Computed values

Within r²SCAN+rVV10, ZnMgSb4(010) in F222 is found to have a surface energy of 0.5 J/m2. The (100) surface of Pb4Bi3 in I-43d was studied in r²SCAN+rVV10, where its surface energy equals 0.5 J/m2. Within r2SCAN meta-GGA, gallium(III) phosphide(20-1) in Cm (remark: may be polar) is found to have a surface energy of 1.0 J/m2. Measurements on GaP (zinc-blende, F-43m) find a surface energy of 1.9 J/m² ((110) face). Bi2O2ICl2(012) in P-1 was studied in r²SCAN+rVV10 (remark: may be polar), where its surface energy equals 0.4 J/m2. Within r2SCAN meta-GGA, Bi12O20C(11-20) in R3 is found to have a surface energy of 0.5 J/m2. Within r2SCAN meta-GGA, gallium monoxide(111) in Aea2 (remark: may be polar) is found to have a surface energy of 1.3 J/m2. ReW2C3(11-20) in P-62c was studied in r2SCAN meta-GGA, where its surface energy equals 3.6 J/m2. The (001) surface of Tm5S7 in C2/m (another cut) was studied in r²SCAN+rVV10, where its surface energy equals 0.9 J/m2. Within r2SCAN meta-GGA, the (210) surface of GaSnSbO6 in P42nm (remark: may be polar) is found to have a surface energy of 1.6 J/m2. Within r2SCAN meta-GGA, ZnCdSb4(110) in P41 is found to have a surface energy of 0.5 J/m2. Within r²SCAN+rVV10, SnBa2(001) in Pnma is found to have a surface energy of 0.6 J/m2. Within r²SCAN+rVV10, chalcopyrite cadmium silicon arsenide(101) in I-42d is found to have a surface energy of 0.9 J/m2. C14 Be2W(0001) was studied in r2SCAN meta-GGA, where its surface energy equals 3.2 J/m2. Within r2SCAN meta-GGA, MoNb4Ti2Hf(10-1) in C2/m is found to have a surface energy of 2.3 J/m2. Within r²SCAN+rVV10, InCdHgAgS4(101) in I-4 is found to have a surface energy of 0.5 J/m2. OsZrSb(100) in F-43m was studied in r2SCAN meta-GGA, where its surface energy equals 1.6 J/m2.